With DFT (r2SCAN), we obtain for Y2Rh2Cu15 (R-3m) an interband ε2 (0.5 eV) of 143, an interband ε2 (0.75 eV) of 67, an interband ε2 (1 eV) of 44, an interband ε2 (1.25 eV) of 38, an interband ε2 (1.5 eV) of 29 and an interband ε2 (2 eV) of 20.
With r²SCAN+rVV10, we obtain for C3H18ClLaNO13P3 (Cc) an electron density of states mass of 14 m_e, an effective density of conduction states at 300 K of 1.3e+21 per cm³, a distance to the next conduction band of 0.00 eV, a hole mass of 11 m_e, a hole mass within layers of 9.3 m_e and a hole density of states mass of 7.3 m_e.
With DFT (r2SCAN), we obtain for Y6AgGa2 (Immm) a nearest neighbours (Ga–Ga) of 2.51 Å, a nearest neighbours (Y–Ga) of 2.88 Å and a nearest neighbours (Y–Ag) of 3.17 Å.
With r²SCAN+U+rVV10 shifted to the HSE06 gap, we obtain for TlAg2MoCl8 (P-1) a refractive index at long wavelengths of 2.04, an electronic permittivity of 4.14, a refractive index at 589 nm of 2.16, a birefringence at long wavelengths of 0.129, a birefringence at 589 nm of 0.151 and an onset of direct absorption at 1 per μm of 1.90 eV.
Calculations on La2Ru3Zn (R-3m) with DFT (r2SCAN) yield a volume of 19.0 Å³ per atom.
Calculations on Cs2DyPu2S6 (C2/m) with r²SCAN+rVV10 (remark: 4f levels left out) yield a theoretical band gap of 0.00 eV.
With r²SCAN+rVV10, we obtain for C9H13N3O5 (P2_1) an electrons per atom (filled shells, C 2p) of 2.6, a band centre from the valence band top (filled shells, C 2p) of -5.36 eV, an electrons per atom (filled shells, H 1s) of 0.6, a band centre from the valence band top (filled shells, H 1s) of -5.33 eV, an electrons per atom (filled shells, O 2p) of 4.6 and a band centre from the valence band top (filled shells, O 2p) of -3.58 eV.
With r²SCAN+rVV10, we obtain for C39H31NO4S (P1) a mean Bader charge (C) of 0.04 e, a mean Bader charge (H) of 0.06 e, a mean Bader charge (O) of -1.28 e, a mean Bader charge (N) of -1.36 e and a mean Bader charge (S) of 3.16 e.
Calculations on PbTeF6 (P21/c) with DFT (r2SCAN) yield a formation energy of -2.39 eV per atom.
Calculations on C13H11NO4 (P-1) with r²SCAN+SOC yield a valence spin splitting of 0.00 meV, a valence spin splitting coefficient α of 0.00 eV Å, a conduction spin splitting of 0.00 meV and a conduction spin splitting coefficient α of 0.00 eV Å.
With DFT (r2SCAN), we obtain for Sc2HfTiP4 (P2/m) a quadrupole coupling size (Ti) of 5.16 MHz and a highest NQR line (Ti) of 1.09 MHz.
Calculations on LiHfAu (P4/nmm) with DFT (r2SCAN) yield a volume of 17.7 Å³ per atom.
With DFT (r2SCAN), we obtain for Sr3FeSbO7 (I4mm) a Neel temperature of 341 K, a mean field temperature of 769 K, a Curie Weiss temperature of -705 K, a magnon bandwidth of 86 meV, a fastest magnon speed of 37 km/s and a slowest magnon speed of 0.26 km/s.
With DFT (r2SCAN), we obtain for Na2MgS2 (Ibam) a volume of 22.4 Å³ per atom.
Calculations on Ba2UF8 (I4/mmm) with r²SCAN+U shifted to the HSE06 gap yield an onset of direct absorption at 1 per μm of 6.45 eV, a theoretical onset above band gap of 2.92 eV, an onset of direct absorption at 10 per μm of 7.07 eV, a direct absorption at 589 nm of 0.00 per μm and an efficiency of an ideal solar cell 0.5 μm thick by direct absorption of 0.0 %.
With DFT (r2SCAN), we obtain for Gd3CmZr4O14 (R-3m) an energy above hull of 14 meV/atom, a cohesive energy of 7.29 eV/atom, a density of 7.30 g/cm³, a net moment of 14 μB per formula unit and a formation energy with spin-orbit coupling of -3.720 eV/atom.
Calculations on LaAgAuIn (F-43m) with DFT (r2SCAN) yield a bulk modulus of 79 GPa.
Calculations on NbW5Mo6 (Immm) with DFT (r2SCAN) yield a formation energy of -0.04 eV per atom.
Calculations on Mn(SO4)(OH)·2H2O (P21/c) with r²SCAN+U+rVV10 yield a formation energy of -1.40 eV per atom.
With DFT (r2SCAN), we obtain for Tb4Zn5Ge6 (Cmc2_1) an electrons per atom (filled shells, Tb 5d) of 2.3, a band centre from the Fermi level (filled shells, Tb 5d) of -2.95 eV, an electrons per atom (filled shells, Zn 3d) of 9.9, a band centre from the Fermi level (filled shells, Zn 3d) of -8.08 eV, an electrons per atom (filled shells, Ge 4s) of 1.5 and a band centre from the Fermi level (filled shells, Ge 4s) of -8.97 eV.
With DFT (r2SCAN), we obtain for Ta11Ga4 (P2/m) a volume of 17.1 Å³ per atom.
Calculations on Zr2GeN (P6_3/mmc) with DFT (r2SCAN) yield a quadrupole coupling size (Ge) of 86.0 MHz, a highest NQR line (Ge) of 14.3 MHz, a field gradient Vzz (N) of -0.07 ×10²¹ V/m², a field gradient's asymmetry (N) of 0.00, a quadrupole coupling size (N) of 0.036 MHz and a highest NQR line (N) of 0.027 MHz.
With DFT (r2SCAN), we obtain for V2FePt2 (C2/m) a magnetisation of 0.076 T and a spin polarisation at Fermi level of 36 %.
Calculations on Mg4Pd2InAl (P-6m2) with DFT (r2SCAN) yield a resistivity times mean free path along worst axis of 20.5 ×10⁻¹⁶ Ω m².